Computed values

C38H34Br2P2Pd in P-1, #2 by r²SCAN+SOC → spin splitting of the valence band 0.00 meV, coefficient α of the SOC-induced valence-band spin splitting 0.00 eV Å, CB spin splitting 0.00 meV, spin-splitting parameter α of the conduction band 0.00 eV Å
α-Zn3(PO4)2 in C2/c by r²SCAN+SOC → spin splitting of the valence band 0.00 meV, coefficient α of the SOC-induced valence-band spin splitting 0.00 eV Å, CB spin splitting 0.00 meV, spin-splitting parameter α of the conduction band 0.00 eV Å
C22H14F2 in P-1, #2 by r²SCAN+SOC → spin splitting of the valence band 0.00 meV, coefficient α of the SOC-induced valence-band spin splitting 0.00 eV Å, CB spin splitting 0.00 meV, spin-splitting parameter α of the conduction band 0.00 eV Å
PbTi4(PO4)6 in R-3 by r²SCAN+SOC → spin splitting of the valence band 0.00 meV, coefficient α of the SOC-induced valence-band spin splitting 0.00 eV Å, CB spin splitting 0.00 meV, spin-splitting parameter α of the conduction band 0.00 eV Å
Ba(SCN)Cl·H2O in Pnma, #62 by r²SCAN+SOC → spin splitting of the valence band 0.00 meV, coefficient α of the SOC-induced valence-band spin splitting 0.00 eV Å, CB spin splitting 0.00 meV, spin-splitting parameter α of the conduction band 0.00 eV Å
P2S7 in P2_1/c, #14 by r²SCAN+SOC → spin splitting of the valence band 0.00 meV, coefficient α of the SOC-induced valence-band spin splitting 0.00 eV Å, CB spin splitting 0.00 meV, spin-splitting parameter α of the conduction band 0.00 eV Å
SiCl2 in C2/c by r²SCAN+SOC → spin splitting of the valence band 0.00 meV, coefficient α of the SOC-induced valence-band spin splitting 0.00 eV Å, CB spin splitting 0.00 meV, spin-splitting parameter α of the conduction band 0.00 eV Å
TaNa2KO4 in I-42m, #121 by r²SCAN+SOC → spin splitting of the valence band 5 meV, CB spin splitting 0.00 meV
C2H6Zn in P2_1/c, #14 by r²SCAN+SOC → spin splitting of the valence band 0.00 meV, coefficient α of the SOC-induced valence-band spin splitting 0.00 eV Å, CB spin splitting 0.00 meV, spin-splitting parameter α of the conduction band 0.00 eV Å
Na3AlP2O8 in C2/m, #12 by r²SCAN+SOC → spin splitting of the valence band 0.00 meV, coefficient α of the SOC-induced valence-band spin splitting 0.00 eV Å, CB spin splitting 0.00 meV, spin-splitting parameter α of the conduction band 0.00 eV Å
TiAl4La4SrO15 in Pmma, #51 by r²SCAN+SOC → spin splitting of the valence band 0.00 meV, coefficient α of the SOC-induced valence-band spin splitting 0.00 eV Å, CB spin splitting 0.00 meV, spin-splitting parameter α of the conduction band 0.00 eV Å
ScLuRb2S4 in P-3m1, #164 by r²SCAN+SOC → spin splitting of the valence band 0.00 meV, coefficient α of the SOC-induced valence-band spin splitting 0.00 eV Å, CB spin splitting 0.00 meV, spin-splitting parameter α of the conduction band 0.00 eV Å
Ba2OF2 in Ibam by r²SCAN+SOC → spin splitting of the valence band 0.00 meV, coefficient α of the SOC-induced valence-band spin splitting 0.00 eV Å, CB spin splitting 0.00 meV, spin-splitting parameter α of the conduction band 0.00 eV Å
C11H15N3O6 in P-1, #2 by r²SCAN+SOC → spin splitting of the valence band 0.00 meV, coefficient α of the SOC-induced valence-band spin splitting 0.00 eV Å, CB spin splitting 0.00 meV, spin-splitting parameter α of the conduction band 0.00 eV Å
CuBa2O2Br in R-3m, #166 by r²SCAN+SOC → spin splitting of the valence band 0.00 meV, coefficient α of the SOC-induced valence-band spin splitting 0.00 eV Å, CB spin splitting 0.00 meV, spin-splitting parameter α of the conduction band 0.00 eV Å
InI2 in Pnna by r²SCAN+SOC → spin splitting of the valence band 0.00 meV, coefficient α of the SOC-induced valence-band spin splitting 0.00 eV Å, CB spin splitting 0.00 meV, spin-splitting parameter α of the conduction band 0.00 eV Å